Calculated properties

## amorphous InGaZnO4 of low density (5.24 g/cm³), O atom (neighbours Zn at 2.01 Å (which has 4 O), Zn at 2.01 Å (4 O), In at 2.15 Å (6 O), In at 2.24 Å (6 O); 2.38 Å from the defect) at an O vacancy (charge +2; the missing O was bonded to 2 In and 1 Zn; nearest metals In at 2.0 Å, In at 2.1 Å, Zn at 2.3 Å, Ga at 3.1 Å and Zn at 3.2 Å)
LAK ΔSCF on r²SCAN geometries results
remark: not checked against measurements; a learned potential made the glass; includes a lasting rearrangement of the glass; without the cell's charged background, about 0.2 eV higher per unit of positive charge
O 1s core-level binding energy shift relative to the O average in the defect-free film: 0.35 eV

## dehydrated amorphous SiO2 with strained, exposed Si sites and 1.4 free OH/nm², O atom (in C6H15O3Si; bonded to C and Si; one of 2 alike) of reacted Si(OEt)4 (split into C6H15O3Si (on O) and C2H5O (on Si)), adsorbate coverage of 0.69 per nm²
r²SCAN ΔSCF on r²SCAN+rVV10 geometries results
remark: not checked against measurements; one small patch, and a learned potential made the glass; the surface is metastable, as it has a lower form; other products may be lower
ΔBE(O 1s) vs. O bonded to C and Si in TEOS(g): 0.10 eV
initial-state part of the O 1s shift (relative to O bonded to C and Si in gaseous Si(OEt)4): 0.74 eV
final-state (screening) part of the O 1s shift (relative to O bonded to C and Si in gaseous Si(OEt)4): -0.64 eV